Calculated properties

r2SCAN+rVV10 gives one triplet O2 molecule in amorphous GeS2 (at one cell's bottleneck, centred 2.42 Å from the nearest atom of the undisturbed glass, closest contact O to S 2.88 Å) (remark: a learned potential made the glass; the search can miss sites where the gas takes an electron or reacts; one of the path's saddles is unconfirmed, so the barrier may be too low) a jump length across the barrier of 4.9 Å, a Δr$_{max}$ of the glass atoms (initial to final state of the jump) of 0.6 Å, a saddle-point energy of that single hop relative to its higher-energy endpoint (lower-precision settings) of 0.07 eV and an E$_{m}$ of that single hop from its lower-energy site (coarser settings) of 0.47 eV.